Crystal  Symmetry  Method  Volume [Å³ per atom]
orthorhombic NiCoAs<sub>2</sub>  Pnnm  DFT-PBE  14.1